| compound | space group | system | theory | result |
|---|---|---|---|---|
| Rh4Co | C2/m | - | r2SCAN | magnetization M 0.5 μB per atom |
| tetragonal MgCdCs2I2Br4 | I4/mmm, tetragonal | - | PBEsol | hole effective mass mh* harmonically averaged over directions 0.858 m₀ |
| orthorhombic ZrHf3CN3 | Pmm2, orthorhombic | - | HSE06 | computed energy gap 0.0 eV |
| CdHgZnTe3 | Pmm2 | - | Stillinger-Weber (force field) | GH 17.84 GPa; VRH Young's modulus 47.32 GPa; Poisson's ratio from the Hill-averaged bulk and shear moduli 0.327; polycrystalline longitudinal elastic wave velocity vl 3.239 km s⁻¹; isotropic aggregate VS 1.643 km s⁻¹; Debye temperature from elastic constants 172.9 K |
| orthorhombic Al5Mo3 | Fmm2, orthorhombic | - | SCAN | V/N 15 Å3/atom |
| trigonal Cd2Pb4Se5Te | P-3m1, trigonal | -0.75% biaxial strain in the (0001) plane | PBEsol | V/N 27 Å3/atom |
| monoclinic AuKRbAs | P21/m, monoclinic | -1.5% biaxial strain in the (010) plane | DSH | computed energy gap 2.0 eV |
| orthorhombic Ru4Sr2Si3Ge | Amm2, orthorhombic | - | r2SCAN | volumetric mass density 6.582 g/cm³; mean nearest-neighbour (NN) spacing 2.553 Å; unit cell dimension a 6.026 Å; lattice constant b 6.025 Å; unit-cell parameter c 10.23 Å; average distance between Ge and its 4 nearest neighbours 2.443 Å |
| rhombohedral HgPb6Se3Te4 | R3m, rhombohedral | - | TASK | average electron effective mass 0.70 m₀ |
| BaCuP | P63/mmc | - | WC | ΔHf -0.8 eV per atom |
| tetragonal GaZnHf4 | I422, tetragonal | - | HSE06 | ΔHf -0.3 eV per atom |
| monoclinic CaSr2Ba2O5 | Cm, monoclinic | - | rigid-ion Morse (force field) | bulk modulus 71 GPa |